{"compound": "MgGeSbAs", "space_group": "P-4", "system": "2 + 2 superlattice", "method": "PET-MAD-S 1.6 (machine-learned potential)", "shear modulus (VRH average) [GPa]": 21.66, "E_VRH [GPa]": 56.46, "ν_VRH": 0.303, "longitudinal acoustic velocity (polycrystalline average) [km s⁻¹]": 4.189, "polycrystalline transverse sound velocity [km s⁻¹]": 2.225, "elastic-constant Debye temperature T_D [K]": 244.2}
{"compound": "ordered Mg0.5Cd0.5Se", "space_group": "I-42d", "method": "r²SCAN", "harmonic average of the effective mass of holes over crystal directions [m₀]": 0.426}
{"compound": "MoAs", "space_group": "I41md", "method": "vdW-DF3-opt1", "DOS near E_F (about ±0.4 eV) [states/eV per atom]": 0.672}
{"compound": "Mg2CrMoN4", "space_group": "P-6m2", "system": "1 + 1 superlattice", "method": "GGA-PBEsol", "volume per atom [Å^3/atom]": 9.1}
{"compound": "Ta4VWMn2", "space_group": "P4/mmm", "system": "1 + 1 superlattice", "method": "SevenNet-0 (machine-learned potential)", "heat of formation [eV/atom]": -0.18}
{"compound": "ordered Sr0.5Ca0.5NiSnGe2", "space_group": "Aem2", "system": "2 + 2 superlattice", "method": "PET-OMat-S (machine-learned potential)", "shear modulus (VRH average) [GPa]": 25.78, "E_VRH [GPa]": 68.74, "ν_VRH": 0.333, "longitudinal acoustic velocity (polycrystalline average) [km s⁻¹]": 4.104, "polycrystalline transverse sound velocity [km s⁻¹]": 2.052, "elastic-constant Debye temperature T_D [K]": 248.6}
{"compound": "CoAgCu4", "space_group": "Amm2", "system": "1 + 1 superlattice", "method": "r²SCAN", "DOS near E_F (about ±0.4 eV) [states/eV per atom]": 0.408, "degree of spin polarisation around E_F [%]": -27.76, "largest on-site spin moment [Bohr magnetons]": 1.806}
{"compound": "Mn3Co", "space_group": "P-6m2", "method": "MEAM (force field)", "incompressibility [GPa]": 153}